DFT results

[r2SCAN] CsNa₂Be₆(BO₃)₅ (space group C2): b-axis electron effective mass = 0.51 m_0, effective mass mn* for electrons 20° away from the c axis = 0.62 m_0, electron m* at 9° relative to [101] = 0.63 m_0
[r2SCAN] TlCr5Se8 (space group C2/m): electron effective mass at 18° from the normal to the bc plane = 0.96 m_0, b-axis electron effective mass = 1.1 m_0, effective mass mn* for electrons 18° away from the c axis = 4.2 m_0